Computed values

Q: What does PBEsol+DMFT at 600 K, paramagnetic give for Pb₂MnTeO₆ [Fm3̄m]?
A: The largest equal-time local moment ⟨m_z²⟩^(1/2) from dynamical mean-field theory (DMFT) is 4.79 μB, the largest long-lived local moment along one axis in paramagnetic DMFT is 4.8 μB and the DMFT band gap in the paramagnetic phase is 2.1 eV.

Task: estimate the r²SCAN result for ZnCoGeS₄ [I4̄2m].
Answer: density ρ 3.76 g/cm³, formation energy with respect to competing phases 27 meV/atom and cohesion energy 3.71 eV/atom

Task: estimate the r²SCAN result for Rb₂Nb₃Re₃Te₆ [P6̄].
Answer: bulk elastic modulus 28 GPa

Q: What does r2SCAN+U give for BaCo₂(PO₄)₂·H₂O [C2]?
A: The maximum spin polarization of the current over all directions is 0.0 %, the maximal altermagnetic spin-splitting energy is 0.00 eV, the average altermagnetic spin splitting is 0.000 eV and the energy gain of the most stable altermagnetic configuration over the lowest non-altermagnetic one is -0.5 meV per magnetic atom.

Task: estimate the r²SCAN result for Sr₂CoRuO₆ [P1̄].
Answer: magnetic moment per atom 0.00 μB per atom

Q: What does r²SCAN give for Zr₂Tl₃C [P6₃/mmc]?
A: The density ρ is 9.99 g/cm³, the formation energy with respect to competing phases is 115 meV/atom, the cohesion energy is 4.60 eV/atom and the DOS at the Fermi level is 0.41 per eV per atom.

Task: estimate the r2SCAN+rVV10 result for MoBr₂Cl [Cmc2₁].
Answer: ΔHf -0.93 eV/atom

Task: estimate the harmonic phonons (r2SCAN+U+rVV10, with PBEsol+U's Born charges) result for KNiCrF₆ [P3̄1c] (element: Ni).
Answer: lowest q = 0 optical phonon wavenumber at the r2SCAN+U level (negative for an unstable mode) 50 cm⁻¹, highest Γ-point phonon frequency without LO-TO splitting (r2SCAN+U) 591 cm⁻¹, lowest phonon frequency at cell-doubling wave vectors (r2SCAN+U, negative if imaginary) 34 cm⁻¹, wavenumber of the largest imaginary mode at the r²SCAN+U level (written as negative, 0 if absent) 0 cm⁻¹, maximum phonon frequency (r2SCAN+U) 592 cm⁻¹ and mean phonon wavenumber at the r²SCAN+U level 289 cm⁻¹

Task: estimate the r²SCAN result for EuAu₂Ge₂ [I4/mmm].
Answer: magnetic moment per atom 0.00 μB per atom

Q: What does r²SCAN give for Tl₃Fe₅O₉ [C2]?
A: The density ρ is 7.36 g/cm³ and the cohesion energy is 4.62 eV/atom.

Q: What does r²SCAN give for Mn₂OF₂ [Cc]?
A: The volume is 12.4 Å³ per atom.

Q: What does r²SCAN give for VFe₄B₈ [Immm]?
A: The maximum atomic magnetic moment μ_max is 2.47 μB, the net magnetization is 0.00 T, the magnitude of the spin polarization at the Fermi level is 0.0 % and the energy of the lowest non-ferromagnetic order relative to the ferromagnetic state is -30 meV per magnetic atom.

Q: What does r2SCAN+U give for RbCo2F7 [P2/c]?
A: The density ρ is 4.05 g/cm³ and the formation energy with respect to competing phases is 12 meV/atom.

Q: What does GGA-PBE give for KNi₂TeO₆ [P2₁]?
A: The density ρ is 4.12 g/cm³, the formation energy with respect to competing phases is -12 meV/atom and the cohesion energy is 4.22 eV/atom.

Task: estimate the GGA-PBEsol result for FeTi₂S₅ [Cmcm].
Answer: volume 18.9 Å³ per atom

Q: What does r2SCAN+rVV10 give for CsSi₂O₃N [Imma]?
A: The calculated band-gap energy is 4.15 eV.